Simulation summary

- amorphous Si₃₆N₂₂C₂₈H₅₄ (SiCN:H, [H] = 39 at.%), reaction Si-N + CH3OH → Si-OCH3 + H-N of one molecule with one Si-N bond, at one 1.75 Å bond picked for a low transition state, with the attacked Si bonded to 1 H and 3 N, and the leaving N to 3 Si at angles of 113° and 122° to the bond, in the product: r2SCAN+rVV10 (remark: the glass is a bond-switching model) distance of the departing nitrogen atom from the attacked silicon atom 3.30 Å, Si···O separation of the attacked centre and the guest molecule's O 1.64 Å, r(O_mol···H_transferred) 1.93 Å, N···H distance (leaving atom to transferred atom) 1.02 Å
- hydrogenated silicon nitride glass (SiN:H, H atomic fraction 20%) represented by Si₄₄N₆₂H₂₆, reaction Si-N + H2 → Si-H + H-N of one molecule with one Si-N bond, precursor complex for attack at the Si of one SiN4 unit, on a typical 1.71 Å bond whose leaving N is shared by 3 Si at 111° and 131° to it: r2SCAN+rVV10 (remark: the glass is a bond-switching model) distance of the departing nitrogen atom from the attacked silicon atom 1.71 Å, distance between the attacked Si and the attacking H of the molecule 4.54 Å, H(attacking)–H(transferred) distance 0.74 Å, N···H distance (leaving atom to transferred atom) 5.75 Å
- amorphous Hf2Si2O5N2, reaction Si-N + HF → Si-F + H-N of one molecule with one Si-N bond, at one 1.71 Å bond picked for a low transition state, with the attacked Si bonded to 1 O and 3 N, and the leaving N to 1 Si and 2 Hf at angles of 122° and 130° to the bond, in the product: r2SCAN+rVV10 (remark: a learned potential made the glass; the molecule splits at another bond first; the attacked bond doesn't fully break) distance of the departing nitrogen atom from the attacked silicon atom 1.83 Å, Si···F separation of the attacked centre and the guest molecule's F 1.66 Å, r(F_mol···H_transferred) 3.32 Å, N···H distance (leaving atom to transferred atom) 1.03 Å
- Si₂N₂O with an amorphous structure, reaction Si-N + H2 → Si-H + H-N of one molecule with one Si-N bond, at one 1.88 Å bond picked for a low transition state and for a low product, with the attacked Si bonded to 4 N, and the leaving N to 3 Si at angles of 89° and 156° to the bond, with the molecule beside it, before it reacts: r2SCAN+rVV10 (remark: a learned potential made the glass) distance of the departing nitrogen atom from the attacked silicon atom 1.89 Å, distance between the attacked Si and the attacking H of the molecule 2.42 Å, H(attacking)–H(transferred) distance 0.75 Å, N···H distance (leaving atom to transferred atom) 2.25 Å
- amorphous SiBCN network in which 8% of the atoms are hydrogen (simulation cell Si₂₈B₂₄N₅₄C₈H₁₀), reaction Si-N + HF → Si-F + H-N of one molecule with one Si-N bond, at one 1.74 Å bond picked as typical, with the attacked Si bonded to 4 N, and the leaving N to 1 B and 2 Si at angles of 116° and 121° to the bond, in the product: r2SCAN+rVV10 (remark: the glass is a bond-switching model; other bonds change too; the attacked bond doesn't fully break) distance of the departing nitrogen atom from the attacked silicon atom 1.93 Å, Si···F separation of the attacked centre and the guest molecule's F 1.68 Å, r(F_mol···H_transferred) 3.37 Å, N···H distance (leaving atom to transferred atom) 1.07 Å
- amorphous Si4O5N2, reaction Si-N + NH3 → Si-NH2 + H-N of one molecule with one Si-N bond, at one 1.84 Å bond picked for a low transition state and for a low product, with the attacked Si bonded to 3 O and 1 N, and the leaving N to 3 Si at angles of 110° and 142° to the bond, in the product: r2SCAN+rVV10 (remark: a learned potential made the glass; the molecule falls apart with no barrier) distance of the departing nitrogen atom from the attacked silicon atom 3.58 Å, Si···N separation of the attacked centre and the guest molecule's N 1.70 Å, r(N_mol···H_transferred) 1.64 Å, N···H distance (leaving atom to transferred atom) 1.05 Å
- amorphous Si₄₆N₃₂C₂₆H₂₈ (SiCN:H, [H] = 21 at.%), reaction Si-N + H2O → Si-OH + H-N of one molecule with one Si-N bond, final state of the reaction at one typical site: 1.79 Å bond, attacked Si with 4 N neighbors, leaving N with 3 Si neighbors, angles to the bond 115° and 124°: r2SCAN+rVV10 (remark: the glass is a bond-switching model) distance of the departing nitrogen atom from the attacked silicon atom 2.80 Å, Si···O separation of the attacked centre and the guest molecule's O 1.72 Å, r(O_mol···H_transferred) 1.41 Å, N···H distance (leaving atom to transferred atom) 1.06 Å
- amorphous SiOCN with 11% H (modelled as Si40O40N18C10H14), reaction Si-N + HF → Si-F + H-N of one molecule with one Si-N bond, at one 1.73 Å bond picked for a low transition state, with the attacked Si bonded to 3 O and 1 N, and the leaving N to 1 H and 2 Si at angles of 116° and 116° to the bond, in the product: r2SCAN+rVV10 (remark: the glass is a bond-switching model) distance of the departing nitrogen atom from the attacked silicon atom 3.18 Å, Si···F separation of the attacked centre and the guest molecule's F 1.60 Å, r(F_mol···H_transferred) 2.81 Å, N···H distance (leaving atom to transferred atom) 1.01 Å